First-principles data

hessite (Ag<sub>2</sub>Te), (001) face, t<sub>film</sub> = 11.6 Å / PBE / work function Φ 4.19 eV